Calculated properties

* AlAs3InTl (Cm, monoclinic): DFT-PBEsol V/N 26.9 Å³/atom